Computed values

r2SCAN+rVV10 gives Te-In glass (19 at.% In, balance Te) (remark: a learned potential made the glass; this method failed its lab check; its conductivities tend to be low) a κAF at 100 K of 0.127 W m⁻¹ K⁻¹, a κAF at 150 K of 0.132 W m⁻¹ K⁻¹, a κAF at 200 K of 0.133 W m⁻¹ K⁻¹, a κAF at 250 K of 0.134 W m⁻¹ K⁻¹, a κAF at 400 K of 0.135 W m⁻¹ K⁻¹ and a κAF at 500 K of 0.135 W m⁻¹ K⁻¹.
r2SCAN+rVV10 predicts that Se-Ge-Sb glass (36 at.% Ge and 26 at.% Sb, balance Se) (remark: a learned potential made the glass) has a mass density of 5.19 g cm⁻³.
a learned potential predicts that SrSiYON glass (20.5 at.% Sr, 18.4 at.% Si, 3.8 at.% Y, 45.8 at.% O and 11.5 at.% N) has a mass density of 3.882 g cm⁻³, a number density of atoms of 65.880 atoms/nm³ and an average cation coordination number of 5.551.
r2SCAN+rVV10 predicts that Te-Ge-Si glass (26 at.% Ge and 23 at.% Si, balance Te) (remark: a learned potential made the glass; this method failed its lab check; its conductivities tend to be low) has a κAF at 600 K of 0.140 W m⁻¹ K⁻¹.